Simulation summary

According to RPBE//rev-vdW-DF2, the reaction Ru(acac)3(g) + 57/2 O3(g) → Ru(s) + 9 CO2(g) + 6 CO(g) + 57/2 O2(g) + 21/2 H2O(g) (acac: acetylacetonate) (remark: this method missed its lab check, putting depositions too far uphill) has a ΔE_elec of reaction of -94.95 eV, a Gibbs free energy of reaction at 200 °C and 1 bar partial pressure of each gas of -112.41 eV, a Gibbs free energy of reaction at 300 °C and 1 bar partial pressure of each gas of -116.03 eV and a Gibbs free energy of reaction at 400 °C and 1 bar partial pressure of each gas of -119.57 eV.
At the optB88-vdW//rev-vdW-DF2 level, Ru2Si (Pnma) (remark: not checked against measurements) shows a ΔGf(200 °C), harmonic approximation of -0.311 eV/atom, a ΔGf(300 °C), harmonic approximation of -0.313 eV/atom and a ΔGf(400 °C), harmonic approximation of -0.315 eV/atom.
According to rev-vdW-DF2//r²SCAN+rVV10, the reaction O-MoCl4* + BH3 → O-MoHCl3* + BH2Cl (ligand swap with a co-reactant; following O-H* + MoCl5 → O-MoCl4* + HCl; the grafted Mo is bonded to one O of the surface) on α-cristobalite SiO2(101) terminated by 4.9 non-geminal single silanol groups per nm² (1.63 nm² supercell) (remark: not checked against measurements) has an adsorption energy of the reactant before it reacts (negative values mean binding) of -0.94 eV, a reaction energy ΔE, separated reactants → separated products of 0.00 eV, an E(adsorbed products) − E(separated reactants), before desorption of -0.66 eV and a desorption energy of the volatile product of 0.66 eV.
According to HSE06 ΔSCF on r²SCAN geometries, carbon incorporated on the silicon sublattice complexed with oxygen incorporated on the nitrogen sublattice (C_Si–O_N) in β-trisilicon tetranitride (P6_3/m) (charge +1, on the N site with 3 Si at 1.73 Å, atom: C with 3 N at 1.38 to 1.40 Å, part of the defect) (remark: such values missed their lab check) has a C 1s XPS chemical shift vs. C on the Si site (q = 0) of 0.20 eV.
According to ωB97M-V//ωB97X-D3(BJ), the Ru(CO)4⁻ + Br dissociation channel of electron attachment to an isolated RuBr(CO)4 molecule (remark: not checked against measurements) has a thermodynamic energy threshold E_thr at 0 K of 0.72 eV.
At the r²SCAN on r²SCAN+rVV10 geometries level, a C atom (bonded to 3 H and C; C-C 1.53 Å) of intact adsorbed Ru(EtCp)2 on clean (111) surface of iridium (surface coverage 0.98 nm⁻²) (remark: partly dissociated, with a bond stretched by over 18%; at best metastable, as a reacted form is lower; the hole is probably overscreened in this small cell; a charge-transfer final state, so the main line may lie higher) shows a final-state Bader charge of C, including the core-hole charge of -1.13 e and a ΔN_Bader of the adsorbate (core-hole state minus ground state, overestimates charge transfer) of 0.53.
At the B3LYP-D4/C-PCM with no outer waters level, [Fe(NH3)4(H2O)2]²⁺(aq) (quintet complex with an octahedral structure) (remark: a species may have a lower form) shows an oxygen–hydrogen bond length for the most positive hydrogen of 0.970 angstrom, a zero-point vibrational energy (ZPVE) of 520.6 kJ mol⁻¹ and a Fe coordination number of 6.
According to HSE06, Cr on Ga's site in ZnInGaO4 (R3m) (remark: this method missed its lab check on levels) has a 0–0 transition energy for hole capture starting from charge state 0 of 1.59 eV, a reorganisation energy λ for hole capture by a centre of charge 0 of 1.21 eV, an average phonon energy for hole capture in charge state 0 of 71 meV, a lower bound to the Huang-Rhys S factor for hole capture at a centre in charge state 0 of 17.0 and a classical energy barrier for hole capture by multiphonon emission at charge 0 of 0.03 eV.